Calculated properties

crystal; case; method; remark; segregation energy from an interstitial site in bulk Cu (negative if bound) (most stable site) [eV]
O at the Σ3 (111)[1-10] symmetric tilt grain boundary in fcc Cu; one solute atom per 0.66 nm²; PBEsol; the same calculation in r2SCAN missed its lab check; -0.09